Simulation summary

According to HISS, SnIn3Ni4Cu8 in I4mm has a calculated energy band gap of 0.00 eV.
At the DFT (r2SCAN) level, the (100) facet of ordered PbS0.5Se0.5 in Pmn21 (film thickness 6.4 Å) shows a mean NN distance of 2.699 Å, a z_max − z_min of the slab's atomic positions of 4.217 Å and a shortest interatomic distance d_min of 2.506 Å.